{"formula": "clean Ru(0001) surface", "case": "surface Ru atom (bonded to 9 Ru, and to 2 C of the adsorbate; 0.1 Å above the adsorbate-free surface's top heavy atom; one of 3 alike) beside intact adsorbed benzaldehyde, adsorbed at an areal density of 0.99/nm²", "xc": "r2SCAN on r2SCAN+rVV10 geometries", "Bader charge of Ru (ground state) [e]": 0.08, "Bader charge of Ru (with the core hole, counting its charge) [e]": -0.21, "range of the initial-state Ru 3d5/2 shifts over the like atoms (highest less lowest) [eV]": 0.09}